[r2SCAN with semicore states] amorphous InGaZnO4 (cooled at 270 K/ps), O atom (bonded to 1 Ga and 2 Zn at 1.82 to 1.97 Å), defect-free, quenched sample 2 (remark: such values missed their lab check; a learned potential made the glass): ¹⁷O quadrupole coupling constant (C_Q) = 4.44 MHz